Calculated properties

Formula	Case	Theory	Remark	Result
M-phase (P21/c) HfO₂ (010) film with 2 layers of metal ions and vacuum on both sides	without adsorbed species	PBEsol on r2SCAN+rVV10 geometries	not checked against measurements; it may have no barrier to the lower form; only metastable	surface energy γ (mean of both faces) 2.19 J m-2; relative energy with the bulk monoclinic (P21/c) phase set to zero 1804.6 meV per cation; vacuum-level difference ΔE_vac between the two sides (absolute value) 0.01 eV
freestanding (010)-oriented Hf₀.₅Zr₀.₅O₂ thin film 6 cation layers thick, cut from the ferroelectric orthorhombic Pca2_1 phase	polarization along c, alternating Hf and Zr planes, 2 O per 27 Å² cell on each surface replaced by 2 F each	LDA on r2SCAN+rVV10 geometries	not checked against measurements; it may have no barrier to the lower form; only metastable	surface energy γ (mean of both faces, relative to the crystal and free HF and H2O at 0 K) -1.12 J m-2; relative energy (references: monoclinic P21/c bulk, free HF and free H₂O, 0 K) -267.1 meV per cation; total-energy change per oxygen atom of the bare film replaced by 2 F, with uptake of HF and release of H₂O (exothermic if negative) -2.609 eV; vacuum-level difference ΔE_vac between the two sides (absolute value) 0.01 eV
isolated slab with 6 metal-atom layers built from bulk P42/nmc ZrO₂ in the (110) orientation	top and bottom surfaces each with 2 O swapped for as many NH per 26 Å², Miller indices of the 3.6 × 3.6 × 5.2 Å cell	r2SCAN+rVV10	not checked against measurements; it may have no barrier to the lower form; only metastable	surface energy γ (mean of both faces, relative to the crystal and free NH3 and H2O at 0 K) 3.24 J m-2; relative energy (references: monoclinic P21/c bulk, free NH₃ and free H₂O, 0 K) 952.8 meV per cation; reaction energy relative to the bare film per O replaced by NH, with NH₃ consumed and H₂O released (negative if favorable) 0.911 eV; E_rel with respect to the lowest minimum located for this film 91 meV per cation